DFT results

r2SCAN+D3(BJ) run on MoSSe in P3m1 finished: V/N = 19 Å3/atom
rSCAN run on Al2InTlPo4 in P4/mcc (remark: doubtful: it includes the strain energy of another functional's geometry) finished: E_form = -0.3 eV/atom
rMS-RPBEl run on AgPAsN in P1 (remark: doubtful: it includes the strain energy of another functional's geometry) finished: E_form = 0.2 eV/atom
PBEsol+D3 run on B7N3Sb2As2 in P1 (remark: doubtful) finished: CBM effective mass = 0.37 mₑ
PET-OMat-S (machine-learned potential) run on K3TeF in Pm-3m finished: polycrystalline longitudinal sound velocity = 3.580 km s⁻¹, speed of sound (shear waves, polycrystal) = 2.132 km s⁻¹, Debye temperature from elastic constants = 225.4 K
EAM (force field) run on Ni5CoFe in R3m finished: lowest zone-centre optic mode frequency (negative when imaginary) = 57.90 cm-1
HSE06+D3 run on HgInTeI in P3m1, +0.8% biaxial strain in the (0001) plane finished: ε⊥ (normal to the (0001) plane) = -0.758 %
MACE-MPA-0 (machine-learned potential) run on Pt2HfY in P4/mmm finished: Voigt–Reuss–Hill shear modulus = 27.93 GPa, VRH-averaged elastic modulus E = 77.76 GPa, single-crystal elastic constant C11 = 174.1 GPa, single-crystal elastic constant C12 = 111.7 GPa, single-crystal elastic constant C13 = 85.56 GPa, single-crystal elastic constant C33 = 170.4 GPa
optB88-vdW run on Sn2NbZr2Se10 in P3m1 finished: near-Fermi-level density of states (DOS, window half-width ≈ 0.4 eV) = 0.228 states/eV per atom
r2SCAN run on IrSb in F-43m finished: near-Fermi-level density of states (DOS, window half-width ≈ 0.2 eV) = 0.565 states/eV per atom, average Fermi velocity = 7.642 10⁵ m/s, relative total energy (P63/mmc phase taken as zero) = 418.1 meV atom⁻¹
PET-OMAD-S (machine-learned potential) run on rubidium monoxide in Pnma, at the lattice parameters of K2O finished: B0 = 54 GPa
MACE-MPA-0 (machine-learned potential) run on Ni3Pd5Fe2 in C2/m finished: E_form = 0.0 eV/atom
PBEsol run on B6As5Sb in Pm, (100) in-plane biaxial strain of -1% finished: harmonic mean of the directional hole effective masses = 0.237 mₑ, strain energy = 3.071 meV atom⁻¹, average in-plane stress (tensile positive) = -3.434 GPa
PBEsol run on AuCu3AgDy in R3m finished: total magnetic moment per atom = 0.8 μB per atom
r2SCAN+D3(BJ) run on C2H6Br5SeTa in Cmc21, -0.8% biaxial strain in the (100) plane finished: longest center-to-vertex distance in the H coordination polyhedron = 1.088 Å, ε⊥ (normal to the (100) plane) = 0.449 %
r2SCAN run on SnAg2MgS4 in P-42m finished: harmonic mean of the directional hole effective masses = 0.483 mₑ
vdW-DF2 run on Ni7Co in I4/mmm finished: near-Fermi-level density of states (DOS, window half-width ≈ 0.2 eV) = 1.462 states/eV per atom, spin polarization around the Fermi energy = -75.52 %, highest spin moment of any atom = 1.627 Bohr magnetons
r2SCAN run on Cu7S5SeTe in R3m, pressure: 3 GPa finished: relative volume variation = -3.381 %
r2SCAN run on CrMn3P4 in Pm finished: near-Fermi-level density of states (DOS, window half-width ≈ 0.2 eV) = 0.352 states/eV per atom, spin polarization around the Fermi energy = -18.42 %, highest spin moment of any atom = 2.137 Bohr magnetons
PBEsol run on FeIr4 in C2/m, -2% biaxial strain in the (001) plane finished: V/N = 13 Å3/atom
MACE-MPA-0 (machine-learned potential) run on HgSnBi2 in Pmmn finished: V/N = 30 Å3/atom
LDA run on Mn2GeBr6 in C2/m finished: highest spin moment of any atom = 4.319 Bohr magnetons
PBEsol run on Sr2SnIrO6 in C2/m finished: total magnetic moment per atom = 0.1 μB per atom
optB88-vdW run on AgRu4MoNb2 in P4/mmm, (001) in-plane biaxial strain of -2% finished: near-Fermi-level density of states (DOS, window half-width ≈ 0.2 eV) = 0.847 states/eV per atom
PET-OMat-S (machine-learned potential) run on RhNiKCl6 in P-31c finished: speed of sound (shear waves, polycrystal) = 1.914 km s⁻¹, Debye temperature from elastic constants = 213.7 K
r2SCAN+D3(BJ) run on α-CF4 in C2/c, at 8 GPa (remark: doubtful: two programs disagree under rVV10) finished: computed band gap Eg = 11.5 eV
PBEsol+DMFT run on Nb7W in I4/mmm finished: maximum PM-phase persistent d-shell moment = 0.136 Bohr magnetons, maximum equal-time d-shell moment = 1.738 Bohr magnetons, quasiparticle mass enhancement factor m*/mb = 1.097
PET-MAD-S 1.6 (machine-learned potential) run on AlB4Sb3As2 in R3m finished: B0 = 92 GPa
r2SCAN run on Ru5Cu3Ni in Imm2, +1% biaxial strain in (001), no Poisson relaxation finished: near-Fermi-level density of states (DOS, window half-width ≈ 0.2 eV) = 0.958 states/eV per atom, strain energy = 4.272 meV atom⁻¹, average in-plane stress (tensile positive) = 5.487 GPa
SevenNet-0+D3(BJ) (machine-learned potential) run on K3MnO4 in I-42m finished: lowest zone-centre optic mode frequency (negative when imaginary) = -56.41 cm-1
rMS-RPBEl run on Ti3AuIn2 in P4/mmm, +3% biaxial strain in the (001) plane finished: near-Fermi-level density of states (DOS, window half-width ≈ 0.2 eV) = 0.913 states/eV per atom, strain energy = 14.54 meV atom⁻¹, average in-plane stress (tensile positive) = 4.054 GPa
r2SCAN run on Ag2MgSiTe4 in I-42m finished: harmonic mean of the directional hole effective masses = 0.281 mₑ